* (221) Ti8C3N2 surface [C2/m, No. 12]: DFT (r2SCAN) (remark: on (221), next to Ti) energy of H2O's fragments side by side in r2SCAN -2.53 eV
* Ti4TaIr [C2/m], (010) surface: DFT (r2SCAN) (remark: on (010), O next to Ti, H to Ir, Ta and Ti) energy of H2O's fragments side by side in r2SCAN -3.35 eV
* (110) LaNi4Pt surface [F-43m, No. 216]: DFT (r2SCAN) (remark: on (110), O next to La and Ni, H to Ni and Pt) energy of H2O's fragments side by side in r2SCAN -1.86 eV
* PdTl [P63/mmc], (10-10) surface: DFT (r2SCAN) (remark: on (10−10), O next to Pd and Tl, H to Pd) energy of H2O's fragments side by side in r2SCAN 0.39 eV
* (001) MoSi2-type Hf2Cu surface [I4/mmm, No. 139]: DFT (r2SCAN) (remark: on (001), next to Hf) energy of H2O's fragments side by side in r2SCAN -2.37 eV
* (112) Fe2Ni5Ga surface [P4/mmm, No. 123]: DFT (r2SCAN) (remark: on (112), next to Fe and Ni) energy of H2O's fragments side by side in r2SCAN -1.29 eV
* (100) cubic ZrN surface: DFT (r2SCAN) (remark: on (100), O next to Zr, H to N) energy of H2O's fragments side by side in r2SCAN -0.83 eV
* (112) AcAu3Si surface [I4mm, No. 107]: DFT (r2SCAN) (remark: on the Si side of (112), O next to Ac, H to Si) energy of H2O's fragments side by side in r2SCAN -1.60 eV